We ran r2SCAN+U on BaCu₂O₈V₂ (I-42d, #122) and found that its average Bader charge of Ba is 1.66 e, its average Bader charge of Cu is 1.29 e, its average Bader charge of V is 2.27 e and its average Bader charge of O is -1.10 e. We ran r2SCAN+rVV10 on Hg₂PbRb₂Te₄ (C2/m, #12) and found that its average Bader charge of Rb is 0.79 e, its average Bader charge of Pb is 0.81 e, its average Bader charge of Hg is 0.13 e and its average Bader charge of Te is -0.66 e. When K₃NaSe₈Sn₃ (P4/nbm, #125) is calculated with r2SCAN+rVV10, the average Bader charge of K is 0.82 e, the average Bader charge of Na is 0.84 e, the average Bader charge of Sn is 1.26 e and the average Bader charge of Se is -0.88 e. We ran DFT-r2SCAN on NaO₅SbTi (C2/c, #15) and found that its average Bader charge of Na is 0.90 e, its average Bader charge of Ti is 2.27 e, its average Bader charge of Sb is 3.15 e and its average Bader charge of O is -1.26 e. We ran DFT-r2SCAN on AgCu₄Ge₃La₂ (P-4m2, #115) and found that its average Bader charge of La is 1.55 e, its average Bader charge of Cu is -0.24 e, its average Bader charge of Ag is -0.33 e and its average Bader charge of Ge is -0.60 e. We ran DFT-r2SCAN on LiAlSi₂O₆·H₂O (P1, #1) and found that its average Bader charge of Li is 0.90 e, its average Bader charge of Al is 2.58 e, its average Bader charge of H is 0.62 e, its average Bader charge of Si is 3.35 e and its average Bader charge of O is -1.63 e. We ran r2SCAN+U on Cr₂Cu₃O₈ (P-1, #2) and found that its average Bader charge of Cu is 1.24 e, its average Bader charge of Cr is 2.12 e and its average Bader charge of O is -1.00 e. We ran r2SCAN+rVV10 on LiAgBr2 (P-4m2) and found that its average Bader charge of Li is 0.90 e, its average Bader charge of Ag is 0.48 e and its average Bader charge of Br is -0.69 e. When BiCrS₂ (R-3m, #166) is calculated with DFT-r2SCAN, the average Bader charge of Bi is 0.49 e, the average Bader charge of Cr is 1.42 e and the average Bader charge of S is -0.95 e. We ran r2SCAN+U on LaO₅SiTi (C2/c, #15) and found that its average Bader charge of La is 2.23 e, its average Bader charge of Ti is 2.08 e, its average Bader charge of Si is 3.30 e and its average Bader charge of O is -1.52 e. When K2LiSrBr5 (Cmc21) is calculated with r2SCAN+rVV10, the average Bader charge of K is 0.85 e, the average Bader charge of Li is 0.90 e, the average Bader charge of Sr is 1.58 e and the average Bader charge of Br is -0.84 e. We ran DFT-r2SCAN on La9Mg3Co2 (P-3m1) and found that its average Bader charge of La is 0.65 e, its average Bader charge of Mg is -0.96 e and its average Bader charge of Co is -1.50 e.